DFT results

At the PBE level, CoAg in P-6m2, no. 187 shows a lowest Γ-point phonon frequency excluding acoustic modes (imaginary reported as negative) of 88.57 1/cm.

At the PET-MAD-S 1.6 (machine-learned potential) level, Ge5STe4 in Cm shows a lowest Γ-point phonon frequency excluding acoustic modes (imaginary reported as negative) of 40.95 1/cm.

At the MEAM (force field) level, FePd3 in Pmmm, no. 47 shows a lowest Γ-point phonon frequency excluding acoustic modes (imaginary reported as negative) of 101.9 1/cm.

At the PBEsol level, TaNbRu2 in P2/m, no. 10 shows a lowest Γ-point phonon frequency excluding acoustic modes (imaginary reported as negative) of 62.36 1/cm.

According to PBE, TaNb2 in Fmmm, no. 69 has a lowest Γ-point phonon frequency excluding acoustic modes (imaginary reported as negative) of 94.20 1/cm.

At the PET-OMAD-S (machine-learned potential) level, RhPbBi in Ima2, no. 46 shows a lowest Γ-point phonon frequency excluding acoustic modes (imaginary reported as negative) of 56.66 1/cm.

According to PET-MAD-S 1.6 (machine-learned potential), ScAl2In3N6 in C2/m has a lowest Γ-point phonon frequency excluding acoustic modes (imaginary reported as negative) of 140.4 1/cm.

According to EAM (force field), CoPd2Ni in Pmmm, no. 47 has a lowest Γ-point phonon frequency excluding acoustic modes (imaginary reported as negative) of 92.21 1/cm.

According to MACE-MPA-0 (machine-learned potential), SnGeSeTe in R3m, no. 160 has a lowest Γ-point phonon frequency excluding acoustic modes (imaginary reported as negative) of 58.63 1/cm.

At the rigid-ion Morse (force field) level, Mg5Zn2O7 in C2/m, no. 12 shows a lowest Γ-point phonon frequency excluding acoustic modes (imaginary reported as negative) of 162.3 1/cm.

According to PET-MAD-S 1.6 (machine-learned potential), HfTiN2 in P-6m2, no. 187 has a lowest Γ-point phonon frequency excluding acoustic modes (imaginary reported as negative) of 198.0 1/cm.

At the PBE level, Ca3GaAl2Sb in Imm2, no. 44 shows a lowest Γ-point phonon frequency excluding acoustic modes (imaginary reported as negative) of 56.35 1/cm.

At the PBEsol level, In3PAsSb in Cm shows a lowest Γ-point phonon frequency excluding acoustic modes (imaginary reported as negative) of 44.02 1/cm.

At the PET-MAD-S 1.6 (machine-learned potential) level, Ti2SiSn in Pmn21 shows a lowest Γ-point phonon frequency excluding acoustic modes (imaginary reported as negative) of 77.86 1/cm.

At the PET-OMat-S (machine-learned potential) level, VWN2 in Imm2, no. 44 shows a lowest Γ-point phonon frequency excluding acoustic modes (imaginary reported as negative) of 253.4 1/cm.

At the MACE-MPA-0 (machine-learned potential) level, LiGaAsI in R3m, no. 160 shows a lowest Γ-point phonon frequency excluding acoustic modes (imaginary reported as negative) of 43.25 1/cm.

According to PET-OMAD-S+D3(BJ) (machine-learned potential), Ga2AlPAs2 in P3m1, no. 156 has a lowest Γ-point phonon frequency excluding acoustic modes (imaginary reported as negative) of 51.67 1/cm.

At the PBE level, IrCoGeSi in P21 shows a lowest Γ-point phonon frequency excluding acoustic modes (imaginary reported as negative) of 57.95 1/cm.

According to MACE-MPA-0 (machine-learned potential), GaAl4P4As in Cm, no. 8 has a lowest Γ-point phonon frequency excluding acoustic modes (imaginary reported as negative) of 88.85 1/cm.

According to PBE, GaAl4AsSb4 in P1 (remark: doubtful: it relaxed to a cell whose proportions differ from the given one's by over 8%) has a lowest Γ-point phonon frequency excluding acoustic modes (imaginary reported as negative) of 50.77 1/cm, a mean high-frequency relative permittivity of 13.27 and a directionally averaged long-wavelength refractive index of 3.643.

According to PBEsol, GaAlSb2 in Cm has a lowest Γ-point phonon frequency excluding acoustic modes (imaginary reported as negative) of 49.24 1/cm.

According to SevenNet-l3i5 (machine-learned potential), HfTiN in Pmn2_1, no. 31 has a lowest Γ-point phonon frequency excluding acoustic modes (imaginary reported as negative) of 78.43 1/cm.

At the PBEsol level, Sr2HfTiO6 in I4/m, no. 87 shows a lowest Γ-point phonon frequency excluding acoustic modes (imaginary reported as negative) of -26.12 1/cm, a mean high-frequency relative permittivity of 5.251, a directionally averaged long-wavelength refractive index of 2.291 and a double refraction (n_e − n_o) of 0.020.

According to LDA, WMoSi4 in Cmmm has a lowest Γ-point phonon frequency excluding acoustic modes (imaginary reported as negative) of 178.9 1/cm.